{"compound": "Hf₂TeSe₃", "space_group": "P-3m1, no. 164", "system": "atomically thin sheet, number of layers: 1", "method": "DFT (LDA)", "E_vac − EF [eV]": 5.3}
{"compound": "Hf₄SeS₃Te₄", "space_group": "P3m1, no. 156", "system": "atomically thin sheet, number of layers: 1", "method": "PBE+D3(BJ)", "E_vac − EF [eV]": 4.7}
{"compound": "RuAl (ruthenium aluminide)", "system": "thin film exposing the (110) face, ~12 Å thick, outermost Al replaced by Ti", "method": "DFT (PBE)", "E_vac − EF [eV]": 4.7}
{"compound": "Fe₃Ni", "system": "thin film exposing the (111) face, ~8 Å thick, outermost Fe replaced by Mo", "method": "DFT (PBEsol)", "E_vac − EF [eV]": 5.3}
{"compound": "fcc gold", "system": "(111) slab, 16.5 Å thin film", "method": "DFT (PBEsol)", "E_vac − EF [eV]": 5.2, "experiment": "work function 5.3 eV (single crystal, (111) face)"}
{"compound": "InS (indium monosulfide)", "system": "Ge atom occupying an In lattice site (GeIn) in a sheet, Ge doping level: 25%", "method": "PBE+D3(BJ)", "remark": "doubtful", "E_vac − EF [eV]": 4.4}
{"compound": "Ni₃Cd₂Sn₂", "space_group": "C2/m, no. 12", "system": "(001) slab, 4.9 Å thin film", "method": "DFT (PBE)", "E_vac − EF [eV]": 4.3}
{"compound": "pyrite-type PtSb2", "space_group": "Pa-3", "system": "(111) surface, 3.7 Å film", "method": "DFT (PBEsol)", "E_vac − EF [eV]": 4.3}
{"compound": "L12 Fe3Pt", "space_group": "Pm-3m", "system": "(111) surface, 8.5 Å film", "method": "DFT (PBEsol)", "E_vac − EF [eV]": 5.0}
{"compound": "Sn3SSe2", "space_group": "P-3m1", "system": "(10-10) surface, 3.6 Å film", "method": "DFT (PBEsol)", "E_vac − EF [eV]": 4.4}
{"compound": "FeCl2", "space_group": "R-3m", "system": "sheet, 3 layers", "method": "rev-vdW-DF2", "E_vac − EF [eV]": 5.7}
{"compound": "SiTe₂ (silicon ditelluride)", "space_group": "P-3m1, no. 164", "system": "atomically thin sheet, layer count 2", "method": "DFT (LDA)", "E_vac − EF [eV]": 5.0}
{"compound": "B20 nickel monosilicide", "space_group": "P2₁3, no. 198", "system": "(001) slab, 4.5 Å thin film", "method": "vdW-DF-C09", "E_vac − EF [eV]": 4.7, "experiment": "NiSi (Pnma): work function 4.84 eV (approximate value)"}
{"compound": "CeRu₂Si₂", "space_group": "I4/mmm, no. 139", "system": "(100) slab, 8.3 Å thin film", "method": "DFT (PBEsol)", "E_vac − EF [eV]": 4.3}
{"compound": "AgBiPI", "space_group": "R3m, no. 160", "system": "(11-20) slab, 6.1 Å thin film", "method": "PBEsol+D3(BJ)", "E_vac − EF [eV]": 4.0}
{"compound": "orthorhombic nickel germanide", "space_group": "Pnma, no. 62", "system": "(100) slab, 7.9 Å thin film", "method": "DFT (r2SCAN)", "E_vac − EF [eV]": 4.8}
{"compound": "AlB₂N₂P", "space_group": "Imm2, no. 44", "system": "(100) slab, 3.8 Å thin film", "method": "PBE+D3", "remark": "doubtful", "E_vac − EF [eV]": 5.3}
{"compound": "Ti (titanium)", "system": "thin film exposing the (111) face, ~14 Å thick, outermost Ti replaced by Ta", "method": "DFT (LDA)", "E_vac − EF [eV]": 5.2}
{"compound": "VCoCu", "space_group": "Imm2, no. 44", "system": "(010) slab, 7.0 Å thin film", "method": "DFT (PBE)", "E_vac − EF [eV]": 4.1}
{"compound": "ZrTi₂N₂O", "space_group": "I4mm, no. 107", "system": "(110) slab, 6.6 Å thin film", "method": "DFT (PBE)", "E_vac − EF [eV]": 2.3}
{"compound": "Ti₂CrSi₆", "space_group": "C222, no. 21", "system": "(001) slab, 6.4 Å thin film", "method": "DFT (PBE)", "remark": "doubtful", "E_vac − EF [eV]": 3.6}
{"compound": "Al₃Ni", "space_group": "Pm-3m, no. 221", "system": "(111) slab, 11.1 Å thin film", "method": "DFT (PBE)", "E_vac − EF [eV]": 4.1}
{"compound": "TaNbS4", "space_group": "P2/m", "system": "sheet, 2 layers", "method": "PBE+D3(BJ)", "E_vac − EF [eV]": 5.3}
{"compound": "WSi₂ (tungsten disilicide)", "system": "thin film exposing the (0001) face, ~9 Å thick", "method": "DFT (PBEsol)", "E_vac − EF [eV]": 4.4}